crystal, system, theory, remark, result
a-In-Ga-O (cation ratio In:Ga = 1:2), "9 non-hydroxyl O atoms (those within 4 Å of the defect) at interstitial H (charge -1; as a hydroxyl; nearest metals Ga at 2.5 Å, Ga at 2.6 Å, In at 2.7 Å, In at 3.2 Å and Ga at 3.2 Å)", r2SCAN, "not checked against measurements; a learned potential made the glass; metals trap two of the electrons, and in HSE06 such forms are almost never as stable as charge +1; without the cell's charged background, about 0.2 eV higher per unit of positive charge", average initial-state O 1s core-level binding energy shift relative to the same atoms in the defect-free structure -0.09 eV
a-Ga-Zn-O (cation ratio Ga:Zn = 1:2), "O atom (bonded to 1 Ga and 2 Zn; to 1 Ga and 3 Zn without the defect; 2.75 Å from the defect) at interstitial H (charge -1; as H on metal; nearest metals Zn at 1.6 Å, Zn at 1.8 Å, Ga at 3.2 Å, Ga at 3.4 Å and Zn at 3.5 Å)", HSE06 on r2SCAN geometries, such values missed their lab check; a learned potential made the glass; usually not the lowest form at this charge; includes a lasting rearrangement of the glass, ¹⁷O C_Q 5.29 MHz